Computed values

MgCdSSe (No. 156)
functional: DFT (PBEsol)
remark: without LO-TO splitting
highest-frequency Γ mode without LO–TO splitting: 313 1/cm

SnPbAs₂ (No. 160), under 2 GPa
functional: PET-OMAD-S+D3(BJ) (machine-learned potential)
mean atomic volume: 29 A^3/atom

Co3Au3Sn2 (P-6m2), +3% biaxial strain in the (0001) plane
functional: PW91
electronic density of states near the Fermi level (within about 0.2 eV): 1.031 states/eV per atom
degree of spin polarisation around E_F: -55.19 %
maximum spin magnetic moment on a single atom: 1.151 μ_B

SnSi₃CGe₃ (No. 8)
functional: PET-MAD-S 1.6 (machine-learned potential)
enthalpy of formation: 0.2 eV/atom

AlGaIn₂As₄ (No. 25), ε_biax = -0.8% in the (100) plane
functional: SCAN
computed min. direct gap: 0.602 eV

Ni₇Fe (No. 12)
functional: EAM (force field)
K_0: 170 GPa

PbMg (No. 123), ε_biax = +3.6% in the (001) plane
functional: DFT (PBE)
perpendicular strain ε_⊥ along the (001) normal: -5.433 %

CrNbCN (No. 156)
functional: DFT (PBEsol)
mean atomic volume: 9 A^3/atom